Simulation summary

monolayer H-terminated Si(111) (one H per top Si atom) after adsorbing 1.7 HCl molecules per nm², 1.15 nm² cell | r²SCAN+rVV10 (remark: a rebuilt layer, which a real surface needn't reach; from a provisional projection) | mean ICOHP for Cl-Si pairs where the added Cl binds to 1 Si: -6.79 eV | avg. Cl-Si bond order from ICOBI, added Cl on 1 Si: 0.86